DFT results

Formula, System, Method, Remark, Reaction energy of the ligand's uptake [eV]
"fluorinated m-HfO2(-111), F areal density 18.3 × 10¹⁴ cm⁻²", "reaction Hf* + F* + Si(CH3)3(OCH3)(g) → Hf(OCH3)* + SiF(CH3)3(g) at a top Hf atom (originally bonded to 6 F; already out on the surface, 6.3 Å from its lattice site), rebuilt surface structure, A_cell = 1.31 nm²", r2SCAN+rVV10, "not checked against measurements; includes a rearrangement of the surface; the surface has many rebuilt forms, and lower ones may exist; the surface is metastable, as it has a lower form", -0.54
"α-AlF3(01-12), six-coordinated site", "reaction Al* + NMe3(g) → Al(NMe3)* at a top Al atom (originally bonded to 6 F), simulation cell with a 1.92 nm² cross-section parallel to the surface", RPBE//r2SCAN+rVV10, not checked against measurements; a state may be metastable, -0.35